[r²SCAN+rVV10] α-cristobalite SiO2(101) surface with 4.9 single silanol groups per nm², gain peak (mostly the rock of CH3 bonded to N) in the infrared difference spectrum (after less before, reacting groups only, field normal to the surface, 20 cm-1 line width) of the step O-H* + HfCp(NMe2)3 → O-Hf(NMe2)3* + CpH, 1.6 nm² cell (remark: such values missed their lab check in r2SCAN+rVV10; the product may have lower forms): vibrational frequency in the harmonic approximation = 1279 cm⁻¹